Calculated properties

Task: estimate the binary-encounter-Bethe (BEB) theory on G0W0 levels//ωB97X-D3(BJ) result for gaseous MoHF3 (name: trifluorohydridomolybdenum) (remark: not checked against measurements).
Answer: peak total electron-impact ionisation cross-section 8.60 Å² and electron energy at the peak of the ionisation cross section 102 eV

Task: estimate the binary-encounter-Bethe (BEB) theory on G0W0 levels//ωB97X-D3(BJ) result for gaseous BCl2(iPr-amd) (name: dichloro(N,N'-diisopropylacetamidinato)borane) (remark: this method missed its lab check).
Answer: peak total electron-impact ionisation cross-section 35.5 Å²

Q: What does binary-encounter-Bethe (BEB) theory on G0W0 levels//ωB97X-D3(BJ) give for gaseous ScI2(OH) (name: hydroxodiiodoscandium) (remark: not checked against measurements)?
A: The peak total electron-impact ionisation cross-section is 16.9 Å² and the electron energy at the peak of the ionisation cross section is 58 eV.

Q: What does binary-encounter-Bethe (BEB) theory on G0W0 levels//ωB97X-D3(BJ) give for gaseous AlCl2(NC4H8) (name: dichloro(pyrrolidino)aluminium) (remark: this method missed its lab check)?
A: The peak total electron-impact ionisation cross-section is 22.4 Å².

Task: estimate the binary-encounter-Bethe (BEB) theory on G0W0 levels//ωB97X-D3(BJ) result for gaseous Ti(OH)3 (name: trihydroxotitanium) (remark: not checked against measurements).
Answer: peak total electron-impact ionisation cross-section 10.3 Å² and electron energy at the peak of the ionisation cross section 90 eV

Q: What does binary-encounter-Bethe (BEB) theory on G0W0 levels//ωB97X-D3(BJ) give for gaseous HfCl(NMe2) (name: chloro(dimethylamido)hafnium) (remark: not checked against measurements; the spin-orbit correction may lower a closed shell slightly too much)?
A: The peak total electron-impact ionisation cross-section is 17.8 Å² and the electron energy at the peak of the ionisation cross section is 65 eV.

Task: estimate the binary-encounter-Bethe (BEB) theory on G0W0 levels//ωB97X-D3(BJ) result for gaseous BH(OMe)2 (name: dimethoxyborane) (remark: this method missed its lab check).
Answer: peak total electron-impact ionisation cross-section 11.3 Å²

Task: estimate the binary-encounter-Bethe (BEB) theory on Hartree-Fock orbitals with an ωB97M-V threshold result for gaseous Te(OMe) (name: methoxotellurium) (remark: this method missed its lab check).
Answer: peak total electron-impact ionisation cross-section 9.15 Å²

Q: What does binary-encounter-Bethe (BEB) theory on G0W0 levels//ωB97X-D3(BJ) give for gaseous IrOF (name: fluorooxoiridium) (remark: not checked against measurements)?
A: The peak total electron-impact ionisation cross-section is 8.04 Å² and the electron energy at the peak of the ionisation cross section is 90 eV.

Q: What does binary-encounter-Bethe (BEB) theory on G0W0 levels//ωB97X-D3(BJ) give for gaseous YCl3(NMe3) (name: trichloro(trimethylamine)yttrium) (remark: not checked against measurements)?
A: The peak total electron-impact ionisation cross-section is 25.6 Å² and the electron energy at the peak of the ionisation cross section is 71 eV.

Q: What does binary-encounter-Bethe (BEB) theory on G0W0 levels//ωB97X-D3(BJ) give for gaseous TaCl3(OMe) (name: trichloro(methoxo)tantalum) (remark: not checked against measurements)?
A: The peak total electron-impact ionisation cross-section is 19.7 Å² and the electron energy at the peak of the ionisation cross section is 72 eV.

Q: What does binary-encounter-Bethe (BEB) theory on Hartree-Fock orbitals with an ωB97M-V threshold give for gaseous AlCl2(OEt) (name: dichloro(ethoxo)aluminium) (remark: this method missed its lab check)?
A: The peak total electron-impact ionisation cross-section is 14.9 Å².